DFT results

When Cs$_{3}$SbO$_{4}$ (space group Pnma, No. 62) is calculated with r²SCAN+rVV10, the calculated density is 4.89 g cm⁻³, the energy above the convex hull of competing phases is -164 meV atom⁻¹ and the atomisation energy per atom is 3.84 eV/atom.

When KBa$_{5}$SiAsO$_{2}$ (space group Pmc2$_{1}$, No. 26) is calculated with r²SCAN+rVV10, the calculated density is 4.84 g cm⁻³, the energy above the convex hull of competing phases is 43 meV atom⁻¹ and the atomisation energy per atom is 4.15 eV/atom.

We ran r²SCAN+rVV10 on Nb3WC4 (space group R-3m) and found that its calculated density is 9.67 g cm⁻³, its atomisation energy per atom is 7.89 eV/atom and its DOS at E$_{F}$ is 0.345 per eV per atom.

When Mg$_{11}$RuW$_{12}$O$_{48}$ (space group P2, No. 3) (nonmagnetic calculation) is calculated with r²SCANh, the calculated density is 7.10 g cm⁻³.